Formula  Case  Functional  Longest distance from Cu to its first shell of neighbours [Å]  Strain normal to the (001) plane [%]
chalcostibite CuSbS2  ε_biax = -0.8% in the (001) plane  HSE06  2.330  0.628